Formula, Symmetry, Case, lab value, Functional, Result
InSnTe, P-3m1, -, -, r2SCAN+rVV10, mass per unit volume 5.57 g/cm^3; energy relative to competing phases 16 meV/atom; cohesive energy 3.12 eV per atom
C15 NbCo2, Fd-3m, -, -, DFT (PBE), mass per unit volume 9.20 g/cm^3; energy relative to competing phases 24 meV/atom; cohesive energy 5.84 eV per atom; DOS at the Fermi level 1.63 per eV per atom
Cs2KGaP2, Ibam, -, -, DFT (r2SCAN), mass per unit volume 3.69 g/cm^3; energy relative to competing phases 12 meV/atom; cohesive energy 2.53 eV per atom
TaReB3, Cmcm, -, -, DFT (PBE), mass per unit volume 13.75 g/cm^3; energy relative to competing phases 112 meV/atom; cohesive energy 7.42 eV per atom; DOS at the Fermi level 0.27 per eV per atom
Mg3Nb6O11, P-3m1, -, -, DFT (r2SCAN), mass per unit volume 5.66 g/cm^3; energy relative to competing phases -18 meV/atom; cohesive energy 6.43 eV per atom
NaCaAu3P2, R-3m, nonmagnetic calculation, -, DFT (r2SCAN), mass per unit volume 7.20 g/cm^3; cohesive energy 3.43 eV per atom
NaAuBr2, R-3m, -, -, DFT (PBE), mass per unit volume 4.39 g/cm^3; energy relative to competing phases 27 meV/atom; cohesive energy 2.55 eV per atom
Na, Im-3m, -, "density = 0.966 g/cm³ (bcc, 293 K, X-ray), cohesive energy = 1.114 eV per atom (enthalpy of sublimation)", DFT (r2SCAN), mass per unit volume 1.01 g/cm^3; energy relative to competing phases 0 meV/atom; cohesive energy 1.08 eV per atom; DOS at the Fermi level 0.45 per eV per atom
NiTcF6, R-3, -, -, r2SCAN+U, mass per unit volume 4.53 g/cm^3; energy relative to competing phases -69 meV/atom
V3O7, P21/m, -, "V3O7 (C2/c): density = 3.46 g/cm³ (single crystal, macroscopic density)", r2SCAN+U, mass per unit volume 3.05 g/cm^3; energy relative to competing phases 48 meV/atom
Lu5Bi3, P63/mcm, -, -, DFT (r2SCAN), mass per unit volume 11.60 g/cm^3; energy relative to competing phases 50 meV/atom; cohesive energy 4.20 eV per atom; DOS at the Fermi level 0.65 per eV per atom
FeBe3, I4/mmm, -, -, DFT (r2SCAN), mass per unit volume 4.05 g/cm^3; energy relative to competing phases 24 meV/atom; cohesive energy 4.17 eV per atom; DOS at the Fermi level 0.17 per eV per atom